PtLaSbO6 [P312, #149], (10-10) plane strained biaxially by -2.4%, remaining dimensions unchanged; HSE06+BSE (remark: doubtful); binding energy of the lowest direct exciton 1.818 eV; refractive index at 589 nm with excitons 2.165
SnClF3 [Cmcm, #63], P = 4 GPa; HSE06+BSE; binding energy of the lowest direct exciton 1.162 eV; energy of the lowest bright exciton 2.752 eV; refractive index at 589 nm with excitons 1.795